Computed values

CAM-B3LYP run on In4P2AsSb [P3m1] finished: mean atomic volume = 28 Å³/atom
r2SCAN meta-GGA run on HfTiTe4 [Imm2] finished: mean atomic volume = 31 Å³/atom
HSE06 hybrid DFT run on BaAgAuSe2 [Cmme] finished: mean atomic volume = 26 Å³/atom
r2SCAN meta-GGA run on Ta2Ru2NiCo3 [C2/m] finished: mean atomic volume = 13 Å³/atom
r2SCAN meta-GGA run on Sn2GeSi [Pmm2], -0.75% uniaxial strain along [010] finished: mean atomic volume = 28 Å³/atom
DFT-LDA run on Ta4WRe [P4/mmm] finished: mean atomic volume = 16 Å³/atom
PBE0 run on K2HfCl2I4 [C2/m] finished: mean atomic volume = 39 Å³/atom
r2SCAN+SOC run on Hf4GaSnN2 [P-6m2] finished: mean atomic volume = 16 Å³/atom
DFT (PBEsol) run on InGa2AlP4 [Pmm2] finished: mean atomic volume = 21 Å³/atom
r2SCAN meta-GGA run on CuAu5Ga2 [I4/mmm] finished: mean atomic volume = 16 Å³/atom
MACE-MPA-0 (machine-learned potential) run on CaPbO2S [P4mm] finished: mean atomic volume = 20 Å³/atom
DFT (PBEsol) run on Li2Cu3Ni3 [Fmmm] finished: mean atomic volume = 11 Å³/atom
HSE06 hybrid DFT run on Mg3ZnZr4Rh4 [I4mm] finished: mean atomic volume = 18 Å³/atom
vdW-DF2 run on MgCd4S5 [R3m], -3.6% biaxial strain in the (11-20) plane finished: mean atomic volume = 26 Å³/atom
DFT (PBEsol) run on Hg2Be3S3Te2 [R3m] finished: mean atomic volume = 21 Å³/atom
DFT-LDA run on KY2BiO6 [R3], at 8 GPa finished: mean atomic volume = 14 Å³/atom